Computed values

DFT-LDA predicts that rock-salt TiN (Fm-3m) has a DOS within ~0.4 eV of EF of 0.410 states/eV per atom. revTPSS gives Pb2ZrNbO6 (P4/m, #83) a DOS within ~0.4 eV of EF of 0.314 states/eV per atom. DFT-LDA predicts that the neutral In vacancy (VIn) in Na3In (I4/mmm, #139) (32-atom cell) has a DOS within ~0.4 eV of EF of 0.487 states/eV per atom. r²SCAN+rVV10 gives Cu substituting for Ni in NiB (Cmcm) (25% Cu) a DOS within ~0.4 eV of EF of 0.336 states/eV per atom. DFT (PBEsol) predicts that a Sn dopant on an Al site (SnAl) (site 1 of 7) in Al13Os4 (C2/m, #12) (7.69% Sn) has a DOS within ~0.4 eV of EF of 0.200 states/eV per atom. r2SCAN meta-GGA gives a neutral Nb vacancy (site 2 of 2) in TiNb2Mo2N5 (P3m1) (40-atom cell) a DOS within ~0.4 eV of EF of 0.342 states/eV per atom. DFT (PBEsol) gives the neutral Si vacancy (VSi) in Li2Ga2SiGe (P-4m2, #115) (24-atom cell) a DOS within ~0.4 eV of EF of 0.151 states/eV per atom. r2SCAN meta-GGA predicts that a P dopant on a Se site (PSe) (next to 1 Sn and 2 Ti) in TiSnSe4 (P2/m, #10) (1 in 16) has a DOS within ~0.4 eV of EF of 0.223 states/eV per atom. PW91 gives Sr2Pd2In (C2/c, #15) a DOS within ~0.4 eV of EF of 0.486 states/eV per atom. DFT (PBEsol) predicts that a neutral Ag vacancy (site 1 of 2) in Ag (C2/m) (27-atom cell) has a DOS within ~0.4 eV of EF of 0.252 states/eV per atom. PW91 predicts that the neutral W vacancy (VW) in WRh3 (P6_3/mmc, #194) (under +1% of biaxial strain in the (0001) plane, 24-atom cell) has a DOS within ~0.4 eV of EF of 0.901 states/eV per atom. PBE+rVV10L gives a Ru dopant on a Fe site (RuFe) in L12 Pt3Fe (12.5% Ru) (remark: not the ground state; doubtful) a DOS within ~0.4 eV of EF of 1.071 states/eV per atom, a spin polarization ratio near the Fermi energy of -30.15 %, a total spin magnetic moment of the cell of 28.29 Bohr magnetons and a largest on-site spin moment of 3.266 Bohr magnetons. r2SCAN meta-GGA predicts that HfZr2TiSi4 (Pm, #6) has a DOS within ~0.4 eV of EF of 0.309 states/eV per atom. DFT (PBEsol) gives a Ga dopant on an Al site (GaAl) (site 4 of 5) in WMoAl10 (P312, #149) (1 in 30) a DOS within ~0.4 eV of EF of 0.199 states/eV per atom. GFN1-xTB (tight binding) predicts that a Bi dopant on a Ge site (BiGe) in Si4Ge3C (P-43m, #215) (1 in 24) has a DOS within ~0.4 eV of EF of 0.149 states/eV per atom. DFT (PBEsol) predicts that Hf3Ti3N4 (R32, #155) has a DOS within ~0.4 eV of EF of 0.475 states/eV per atom. WC gives VB2 (Cmmm, #65) a DOS within ~0.4 eV of EF of 0.407 states/eV per atom. DFT (PBEsol) predicts that Pd substituting for Pt (next to 4 Ge, 4 Pt and 2 Si) in Pt3NiSiGe3 (Pm) (16.7% Pd) has a DOS within ~0.4 eV of EF of 0.293 states/eV per atom. WC predicts that a C dopant on a N site (CN) in HfZrN2 (P-6m2, #187) (25% C) has a DOS within ~0.4 eV of EF of 0.262 states/eV per atom. r²SCAN+rVV10 predicts that a Br dopant on a S site (BrS) (site 1 of 4) in Mo3ReS8 (Pmm2, #25) (6.25% Br) has a DOS within ~0.4 eV of EF of 0.337 states/eV per atom. SCAN gives Ti3CN2 (P-3m1) a DOS within ~0.4 eV of EF of 0.351 states/eV per atom. revTPSS gives VTaNbC3 (P3m1, #156) a DOS within ~0.4 eV of EF of 0.431 states/eV per atom. DFT (PBEsol) predicts that Hf3WC4 (R-3m) has a DOS within ~0.4 eV of EF of 0.224 states/eV per atom. DFT-LDA gives TaTe2 (P6_3/mmc, #194) a DOS within ~0.4 eV of EF of 0.671 states/eV per atom. DFT (PBEsol) predicts that Co6PdPtSi8 (R3) has a DOS within ~0.4 eV of EF of 0.365 states/eV per atom. DFT (PBE) predicts that Ga2AlN2As (P3m1, #156) has a DOS within ~0.4 eV of EF of 0.180 states/eV per atom. r²SCAN+D3(BJ) gives Sc5Ta5Ge6 (Pm) a DOS within ~0.4 eV of EF of 0.572 states/eV per atom. r2SCAN meta-GGA gives YTaW4 (F-43m, #216) a DOS within ~0.4 eV of EF of 0.416 states/eV per atom. WC predicts that a Cu dopant on a Ni site (CuNi) (next to 2 Fe and 10 Ni) in Ni3Fe (Cmmm, #65) (16.7% Cu) has a DOS within ~0.4 eV of EF of 0.975 states/eV per atom, a spin polarization ratio near the Fermi energy of -58.80 %, a total spin magnetic moment of the cell of 8.271 Bohr magnetons and a largest on-site spin moment of 2.711 Bohr magnetons. DFT-LDA gives the (10-10) face of WN (P6_3mc, #186) (7.5 Å film) a DOS within ~0.4 eV of EF of 0.574 states/eV per atom. r²SCAN+SOC predicts that an As dopant on a Si site (AsSi) (next to 4 Co) in Co2NiSi6 (P-3m1, #164) (1 in 24) has a DOS within ~0.4 eV of EF of 0.213 states/eV per atom. PBE+D3(BJ) predicts that 4H(b)-TaSe2 has a DOS within ~0.4 eV of EF of 0.535 states/eV per atom.